First-principles data

[PET-MAD-S 1.6 (machine-learned potential)] CsCl-type ruthenium monosilicide [Pm-3m], at 6 GPa: cell volume per atom = 12.1 Å3/atom
[DFT-PBEsol] ZrSnS4 [Imma]: cell volume per atom = 23.0 Å3/atom